DFT results

compound & symmetry & functional & Debye temperature from elastic constants [K] \\
\hline
lithium lead sulfide Li2Pb2S3 & C2/m, No. 12 & LC-ωPBE & 221.9 \\
Na2Ca2SeTeF2 & P4mm, No. 99 & HSE & 260.1 \\